Calculated properties

When HfCl4 adsorbed on (101)-oriented α-cristobalite SiO₂ capped with 4.9 NH₂ per nm² of surface (1.63 nm² periodic slab model) is calculated with r²SCAN+rVV10 (remark: not checked against measurements; the slab has a lower form; the surface is metastable, as it has a lower form), the adsorption energy for molecular (undissociated) adsorption, negative if favorable is -1.72 eV.
When (H₂)_i in amorphous In–Ga–Zn–O (In:Ga:Zn = 5:1:6) (averaged over sites lining the voids) is calculated with HSE06 (relaxed in HSE06) + transition-state theory with r²SCAN prefactors (remark: a learned potential made the glass; not checked against measurements), the decimal logarithm of the lowest-barrier H₂ hopping rate per second at 100 °C, charge 0 is -1.0, the decimal logarithm of the lowest-barrier H₂ hopping rate per second at 250 °C, charge 0 is 2.9 and the decimal logarithm of the lowest-barrier H₂ hopping rate per second at 400 °C, charge 0 is 5.1.
We ran CCSD(T) with measured sublimation enthalpies and rev-vdW-DF2's formation energy of the solid on the reaction Ni(dmap)2(g) + 2 SiH4(g) → NiSi2(s) + CH3N(CH3)CH2C(CH3)O(g) + CH3CHCH2(g) + CH3NCH2(g) + 4 H2(g) + H2O(g) (dmap: 1-dimethylamino-2-propoxide) and found that its Δ_rH(298 K) is 0.19 eV.
When silicon-site rhenium in beta-silicon nitride (total magnetization (μB): 0 for q = -1, 1 for q = -2, metastable minimum for q = -1) is calculated with DFT-r2SCAN (remark: one charge is never the lowest (negative U); such barriers missed their lab check, and real ones can be far lower), the classical electron capture barrier at charge -1 from the configuration coordinate diagram is 2.25 eV, the electron capture barrier from Marcus theory (initial charge state -1) is 1.25 eV, the classical barrier for hole capture at charge state -2 (configuration-coordinate diagram) is 0.61 eV and the Marcus barrier for hole capture in charge state -2 is 0.47 eV.
When Sn-alloyed RP Sr₂TiO₄ (1 Ti → Sn per 4 f.u.) (stress-free, space group P4/m, the ideal Ruddlesden-Popper cell's axes a ≤ b, single domain at 0 K and fixed strain) is calculated with DFT (LDA) (remark: the same calculation in r2SCAN+rVV10 missed its lab check), the ⟨ε_s⟩ is 52.1, the a-axis static dielectric constant is 69.5, the static relative permittivity along the b axis is 69.5 and the static dielectric constant along c is 17.3.
We ran transition-state theory on r²SCAN+rVV10 on the reaction HfCp(NMe2)3 → Hf(NMe2)3* + C5H5* (HfCp(NMe2)3 = (cyclopentadienyl)tris(dimethylamido)hafnium) on clean Mo(110) surface (A = 1.12 nm², P = 10 Pa) (remark: this method missed its lab check on sticking probabilities; a higher saddle may lie on the way; crowded by its periodic images; the saddle covers only part of the step; with estimated vibrations) and found that its log₁₀ of the Arrhenius prefactor for the surface reaction starting from the adsorbed state, in s⁻¹, at 250 °C is 13.0 and its log10 of the surface reaction rate constant relative to the adsorbed state, k in s⁻¹, T = 250 °C is 5.2.
We ran DFT-r2SCAN on an O atom (bonded to 3 Ga; 2.83 Å from the defect) at an O vacancy (charge 0; the missing O was bonded to 1 In, 1 Ga and 1 Zn; nearest metals Zn at 2.2 Å, In at 2.2 Å, Ga at 2.6 Å, Zn at 3.2 Å and Zn at 3.3 Å) in low-density amorphous InGaZnO₄ (5.53 g/cm³) (remark: not checked against measurements; a learned potential made the glass; it may ionize in a larger cell; with the core hole its sign may differ) and found that its O 1s binding energy shift in the initial-state approximation, relative to the O mean in the pristine film is 0.31 eV and its initial-state ΔBE(O 1s) vs. the same atom without the defect is -0.09 eV.
We ran optB88-vdW//rev-vdW-DF2 on splitting of CH₃C(O)₂CHC(CH₃)O* into co-products CH₃C(CH)O* and CH₃C(O)O* on the (111) face of rhodium (remark: not checked against measurements) and found that its reaction energy at infinite separation of the adsorbed species is -1.41 eV.
When the reaction Zn(Me-amd)(C2H5)* → Zn(Me-amd)* + C2H5* on Ru(0001) (Me-amd: N,N'-dimethylacetamidinate) is calculated with rev-vdW-DF2 (remark: this method missed its lab check; no saddle, as the path falls straight to the products; a reactant or product has no intact minimum), the E_max(proposed path) − E(gas-phase reactant) is -2.90 eV.
When hafnium-site aluminum in hafnium orthosilicate (space group I4₁/amd, tetragonal) is calculated with r²SCAN with HSE06 band edges (remark: this method missed its lab check), the most positive stable charge is 1 e and the q_min (lowest stable charge state) is -1 e.
We ran r²SCAN+rVV10 on the reaction OH* + PhCOOH → C7H5O2* + H2O (PhCOOH = benzoic acid) on a-HfO₂ with an OH site density of 6.7 sites/nm² (1.19 nm² periodic slab model) (remark: not checked against measurements; one patch of a glass that a learned potential made) and found that its reaction energy before product desorption, relative to the separated reactants is -1.71 eV and its E(separated products) − E(separated reactants), with the surface annealed is -0.61 eV.
When the initial uptake of trichloro(cyclopentadienyl)hafnium with no inhibitor on Cu₂O(100) model of Cu native oxide with 5.6 bridging OH nm⁻² compared with amorphous SiO₂ with 4.1 OH nm⁻² (at 10 Pa precursor) is calculated with transition-state theory on rev-vdW-DF2//r²SCAN+rVV10 (no better than guessing on published processes) (remark: this method missed its lab check on sticking probabilities; first steps on ideal surfaces, not a film's selectivity; one patch of a glass that a learned potential made; the limits are for a further step that takes 1 s or no time; the slab has a lower form; this approach missed its lab check on selectivity; uptake on SiO2 may be too low), the lower limit of log10 of the uptake rate on oxidized Cu over that on SiO₂ at 150 °C is 1.1, the lower limit of log10 of the uptake rate on oxidized Cu over that on SiO₂ at 250 °C is 1.0, the lower limit of log10 of the uptake rate on oxidized Cu over that on SiO₂ at 350 °C is 0.9, the upper limit of the base-10 logarithm of the uptake rate on oxidised copper relative to SiO₂ at 150 °C is 2.3, the upper limit of the base-10 logarithm of the uptake rate on oxidised copper relative to SiO₂ at 250 °C is 3.1 and the upper limit of the base-10 logarithm of the uptake rate on oxidised copper relative to SiO₂ at 350 °C is 3.6.